First-principles data

- triclinic Bi3VO7 (space group P-1): derived from the study of a defect (r²SCAN, against HSE06's band edges), and from the study of self-trapping (r²SCAN, with the carrier's self-interaction removed) ΔE for replacing h⁺ with H⁺ -1.20 eV
- PrErO3 (space group Pnma): derived from the study of a defect (r²SCAN, against HSE06's band edges), and from the study of self-trapping (r²SCAN, with the carrier's self-interaction removed) ΔE for replacing h⁺ with H⁺ -1.34 eV